(110)-oriented Fe₃CoPt₄ surface (P4/mmm), 9.5 Å thick layer by PBEsol → N(E) within ~0.2 eV of EF 0.953 states/eV per atom, degree of spin polarisation around EF -56.22 %, maximum spin magnetic moment on a single atom 3.138 Bohr magnetons
(112̄0)-oriented Ba₂SrAg surface (R3m), 6.8 Å thick layer by LDA → N(E) within ~0.2 eV of EF 0.825 states/eV per atom
(101̄0)-oriented CoNiAs surface (P6̄2m), 10.4 Å thick layer by SG4 → N(E) within ~0.2 eV of EF 0.959 states/eV per atom
(100)-oriented Sc₃Pt₂Al surface (Immm), 5.3 Å thick layer by vdW-DF3-opt1 → N(E) within ~0.2 eV of EF 0.855 states/eV per atom
(101̄0)-oriented MgHfAs₂ surface (R3̄m), 6.6 Å thick layer by r2SCAN → N(E) within ~0.2 eV of EF 0.385 states/eV per atom
(110)-oriented TaNb₂W₃ surface (P4/mmm), 6.8 Å thick layer by HSE06 → N(E) within ~0.2 eV of EF 0.719 states/eV per atom
TbIr₂Ge₂ (P4/nmm) by PBEsol → N(E) within ~0.2 eV of EF 1.811 states/eV per atom, degree of spin polarisation around EF -72.16 %, maximum spin magnetic moment on a single atom 5.881 Bohr magnetons
(110)-oriented Ca₂MgAu surface (P4/mmm), 5.1 Å thick layer by SG4 (remark: doubtful) → N(E) within ~0.2 eV of EF 0.910 states/eV per atom
HfZrCoAs, slab model of the (100) surface, around 10 Å in thickness, indices relative to the ordered structure's axes, outermost As exchanged for Bi by HSEsol → N(E) within ~0.2 eV of EF 0.509 states/eV per atom
Y₂ZnAl (Fm3̄m) by mBEEF → N(E) within ~0.2 eV of EF 0.540 states/eV per atom, ⟨vF⟩ 4.254 10⁵ m/s
(001)-oriented Pt₂Cu₅ surface (C2/c), 17.0 Å thick layer by HSE06 → N(E) within ~0.2 eV of EF 0.255 states/eV per atom
(100)-oriented Sc₅GeTe₄ surface (I4/m), 9.1 Å thick layer by PBEsol → N(E) within ~0.2 eV of EF 0.631 states/eV per atom
(010)-oriented Ca₂PtP surface (Amm2), 8.6 Å thick layer by LDA → N(E) within ~0.2 eV of EF 0.469 states/eV per atom
RuCo₄Ni (Amm2) by HSE06 → N(E) within ~0.2 eV of EF 0.327 states/eV per atom, degree of spin polarisation around EF -15.92 %, maximum spin magnetic moment on a single atom 2.134 Bohr magnetons
(010)-oriented Y₂RhSn surface (P2₁/m), 3.9 Å thick layer by optB88-vdW → N(E) within ~0.2 eV of EF 0.801 states/eV per atom
(110)-oriented Zr₃TiRh₄ surface (P4/mmm), 4.4 Å thick layer by PBEsol (remark: doubtful) → N(E) within ~0.2 eV of EF 0.855 states/eV per atom
Rh₂AgSn₂, slab model of the (100) surface, around 11 Å in thickness, indices relative to the ordered structure's axes, outermost Rh exchanged for Co by PBEsol → N(E) within ~0.2 eV of EF 0.642 states/eV per atom, degree of spin polarisation around EF -23.61 %, maximum spin magnetic moment on a single atom 1.160 Bohr magnetons
La2NiSb (Pnma), (010) surface, 4.5 Å film by r2SCAN → N(E) within ~0.2 eV of EF 1.123 states/eV per atom
MgRu₂Al₃, slab model of the (110) surface, around 9 Å in thickness, indices relative to the ordered structure's axes, outermost Al exchanged for In by rMS-RPBEl (remark: doubtful) → N(E) within ~0.2 eV of EF 0.637 states/eV per atom
Zr4NiAg (P4/mcc), (101) surface, 4.1 Å film by PBEsol → N(E) within ~0.2 eV of EF 1.409 states/eV per atom
PdGaF₆ (P1̄) by PBEsol → N(E) within ~0.2 eV of EF 0.591 states/eV per atom, shear modulus (VRH average) 28.81 GPa, Young's modulus (Voigt–Reuss–Hill average) 67.40 GPa, polycrystalline Poisson's ratio ν (Hill average) 0.170, longitudinal sound speed in the polycrystalline material 3.856 km s⁻¹, transverse elastic wave velocity in the polycrystal 2.432 km s⁻¹
(101̄0)-oriented IrNi₅ surface (P6̄2m), 11.3 Å thick layer by r2SCAN → N(E) within ~0.2 eV of EF 1.123 states/eV per atom, degree of spin polarisation around EF -71.46 %, maximum spin magnetic moment on a single atom 0.952 Bohr magnetons
(101)-oriented TiV₃ surface (P4/nmm), 8.7 Å thick layer by r2SCAN → N(E) within ~0.2 eV of EF 1.266 states/eV per atom
Cr2GaN (R3m), (11-20) surface, 4.2 Å film by r2SCAN (remark: doubtful) → N(E) within ~0.2 eV of EF 0.391 states/eV per atom, degree of spin polarisation around EF 67.06 %
(010)-oriented Co₂AgCu₂Al₅ surface (Cm), 6.0 Å thick layer by HSE12s → N(E) within ~0.2 eV of EF 0.332 states/eV per atom
nickel germanide (NiGe) (P6/mmm), (101̄0) slab, 14.3 Å thick layer by TASK → N(E) within ~0.2 eV of EF 0.556 states/eV per atom
La2IrRhB2N2 (P-4m2) by r2SCAN → N(E) within ~0.2 eV of EF 0.197 states/eV per atom
Cu₅GaAl₂ (I4/mmm) by r²SCAN+SOC → N(E) within ~0.2 eV of EF 0.206 states/eV per atom
VFePt2 (Pmmn) by r2SCAN (remark: doubtful) → N(E) within ~0.2 eV of EF 0.487 states/eV per atom, degree of spin polarisation around EF -12.44 %, maximum spin magnetic moment on a single atom 2.995 Bohr magnetons
(101̄0)-oriented VMoP₂ surface (P3̄m1), 5.4 Å thick layer by vdW-DF3-opt1 → N(E) within ~0.2 eV of EF 0.696 states/eV per atom
(112̄0)-oriented InSn₂Te₃ surface (P3̄m1), 6.6 Å thick layer by MS1 (remark: doubtful) → N(E) within ~0.2 eV of EF 0.326 states/eV per atom
CoPtPdNi (I-4m2), (100) surface, 3.8 Å film by BLYP → N(E) within ~0.2 eV of EF 1.549 states/eV per atom, degree of spin polarisation around EF -72.86 %, maximum spin magnetic moment on a single atom 1.975 Bohr magnetons